Simulation summary

compound, case, theory, enthalpy of mixing from the two-dimensional end members Mo2SeS3 and Mo2Te3Se of the same structure type [meV per atom]
Mo4TeSe2S5, atomically thin sheet, PBEsol, -1.045